First-principles data

| crystal | theory | remark | Qd, including any defect formation [eV] |
|---|---|---|---|
| diffusion of titanium in bulk ruthenium | DFT (PBEsol) | the same calculation in r2SCAN missed its lab check | 5.33 |